DFT results

Within BEEF-vdW, monoclinic SrTa2O6 (space group C2/m) (remark: doubtful) is found to have a directionally averaged hole effective mass (harmonic mean) of 1.428 m0. trigonal Mg2PbCl6 (space group P-31m) was studied in LDA (remark: doubtful), where its directionally averaged hole effective mass (harmonic mean) equals 1.338 m0.